{"compound": "HI* + O* → OH* + I* on the Ni-terminated δ-Ni₂Si(100) surface (b < a < c)", "method": "RPBE//rev-vdW-DF2", "activation barrier with respect to the separately adsorbed reactants [eV]": 0.10}
{"compound": "cyclo[CCHCHCHCH](ads) + O(ads) → cyclo[CCCHCHCH](ads) + OH(ads) on Rh(211)", "method": "r2SCAN+rVV10//rev-vdW-DF2", "remark": "the same calculation in rev-vdW-DF2 missed its lab check; the slab's lower magnetic state isn't used", "activation barrier with respect to the separately adsorbed reactants [eV]": 1.51}
{"compound": "reaction Mo(N(CH3)2)4* + O* → Mo(CH3NCH2)(N(CH3)2)3* + OH* on Mo(110) precovered with 9.1 O per nm²", "system": "slab cell with a surface area of 1.75 nm²", "method": "optB88-vdW//rev-vdW-DF2", "remark": "the same calculation in rev-vdW-DF2 missed its lab check on clean surfaces' barriers", "activation barrier with respect to the separately adsorbed reactants [eV]": 1.23}
{"compound": "elementary step IrHCl₂* + H* → IrCl₂* + H₂* on Ir(111)", "method": "rev-vdW-DF2", "remark": "this method missed its lab check; only an estimate, as no saddle converged", "activation barrier with respect to the separately adsorbed reactants [eV]": 1.38}